DFT results

At the HSE06 hybrid DFT level, a Ge vacancy near the interface of SiO2 on relaxed Si0.25Ge0.75(001) (3.3 Å into the Si0.25Ge0.75 from interface 2, at a site bonded to 3 Ge + 1 Si) (remark: one site in one model; the defect moves or rebonds away from this site; a nearby site is lower; a lower state of another sort isn't counted; its rebonding leaves an atom further out short of a bond; not converged with the cell's size; this method missed its lab check) shows an E(-2/-4) − E_V, with E_V of Si0.25Ge0.75 of 0.81 eV, a (-2/-4) charge transition level below the CBM of Si0.25Ge0.75 of 0.02 eV, a (-2/-4) charge transition level above the a-SiO2 VBM of 5.19 eV and a conduction band minimum of amorphous SiO2 minus the (-2/-4) charge transition level of 2.28 eV.